- SiC [F4̄3m, cubic], struck C lattice atom, individual trajectory, 184-atom cell, T = 0 K, struck atom bound to 4 Si atoms and given 46.9 eV of kinetic energy, directed about 3° from [1̄1̄1̄] and 3° from the direction of a bonding partner, Si atom 1.9 Å forward along the recoil axis at a lateral offset of 0.1 Å: r2SCAN molecular dynamics number of surviving C vacancies 0.00, number of surviving Si vacancies 1, final count of defect atoms (interstitials + shifted atoms + antisites) 1, number of atoms that replaced another atom of the same element 0.00, final displacement of the primary knock-on atom 0.1 angstrom